[HSE06] Cd2GeTe4 [#121] (remark: doubtful: the result may have an error that comes from the set-up or the analysis): mean electron mass = 0.32 m_e
[LDA] W2S3Te [#10], ultrathin sheet, thickness of 3 layers: mean electron mass = 0.55 m_e
[N12] SrCa2In4O9 [#155]: mean electron mass = 0.34 m_e
[r2SCAN+D3(BJ)] Al2Ga4SeS5 [#8] (remark: doubtful): mean electron mass = 0.49 m_e
[r2SCAN] NaAcPb2Se4 [#119]: mean electron mass = 0.28 m_e
[rVV10] CdI2-type SiS2 [P-3m1]: mean electron mass = 0.38 m_e
[rev-vdW-DF2] Ir2IBr5 [#1]: mean electron mass = 0.98 m_e
[LDA] MgCd3Se4 [#215]: mean electron mass = 0.08 m_e
[r2SCAN+D3(BJ)] BiSb3SeTe5 [#6] (remark: doubtful: the gap is so narrow that the bands may be inverted): mean electron mass = 0.11 m_e
[r2SCAN+D3(BJ)] Hf2ZrSe6 [C2/m] (remark: doubtful): mean electron mass = 0.51 m_e
[PBEsol] Ga6AsN5 [#157]: mean electron mass = 0.13 m_e
[LDA] Mg2Al2S2Se3 [#164]: mean electron mass = 0.19 m_e